formula  case  method  remark  result
amorphous In-Ga oxide (In:Ga = 1:1)  Ga atom (bonded to 4 O; 2.95 Å from the defect) at an O vacancy holding two H (charge +2; as one H on metal and a hydroxyl; the missing O was bonded to 1 In and 2 Ga; nearest metals Ga at 1.6 Å, In at 2.1 Å, Ga at 2.7 Å, Ga at 3.0 Å and In at 3.2 Å)  HSE06 on r²SCAN geometries  such values missed their lab check; a learned potential made the glass  NQCC C_Q for Ga-71 9.1 MHz
amorphous phase of In-Ga-Zn-O with 2:1:2 cation stoichiometry  O atom (bonded to 2 In, 1 Ga and 1 Zn; to 1 In, 1 Ga and 1 Zn without the defect; 3.25 Å from the defect) at interstitial H (charge +1; as a hydroxyl; nearest metals Ga at 2.3 Å, Ga at 2.3 Å, Zn at 2.7 Å, In at 2.8 Å and Zn at 3.0 Å)  r2SCAN  not checked against measurements; a learned potential made the glass; without the cell's charged background, about 0.2 eV higher per unit of positive charge; with the core hole its sign may differ  ΔE_B(O 1s, initial state) with respect to the pristine-film O average -0.09 eV; initial-state O 1s core-level binding energy shift relative to the same atom in the defect-free structure 0.44 eV